At the LAK level, GeSiO4 (P-6m2) (4 GPa) (remark: doubtful) shows a harmonic mean of the directional hole effective masses of 2.475 m_e. According to DFT (r2SCAN), 3C-SiC (F-43m) (remark: doubtful: it includes the strain energy of another functional's geometry) has a ΔE relative to R3m of -522.3 meV atom⁻¹.